Formula & Symmetry & System & Functional & ΔEf [eV] \\
\hline
W3Cr2N5 & P-6m2 & neutral vacancy on the Cr sublattice, 40-atom simulation cell, with respect to the elemental phases & GGA-PBEsol & 0.88 \\